DFT results

Task: estimate the DFT (r2SCAN) result for the 193Ir Mössbauer spectrum of IrPt2Ga8 (C2/m).
Answer: Ir isomer shift δ (vs. Ir metal) -0.57 mm/s

Q: What does DFT (r2SCAN) give for the 193Ir Mössbauer spectrum of Sc8IrAu2 (C2/m)?
A: The Ir isomer shift δ (vs. Ir metal) is 2.36 mm/s.

Q: What does DFT (r2SCAN) give for the 193Ir Mössbauer effect in Hf2ZrIr2In3 (No. 38)?
A: The Ir isomer shift δ (vs. Ir metal) is 1.57 mm/s.

Q: What does DFT (r2SCAN) give for the 193Ir Mössbauer spectrum of Mn2IrGe (P4/mmm)?
A: The Ir isomer shift δ (vs. Ir metal) is 0.30 mm/s.